r2SCAN+rVV10 predicts that a surface Zr atom (bonded to 6 O and H, and to C of the adsorbate; 1.5 Å below the adsorbate-free surface's top heavy atom) beside intact adsorbed Zr(NEtMe)4 on clean m-ZrO2(-111) (adsorbed at a surface density of 0.75 × 10¹⁴ per cm²) has a min. Zr-O bond distance of 2.07 angstrom, a longest Zr–O bond of 2.15 angstrom, an internuclear distance of the zirconium-hydrogen bond of 2.29 angstrom and a Zr–C(ads) bond length of 2.91 angstrom.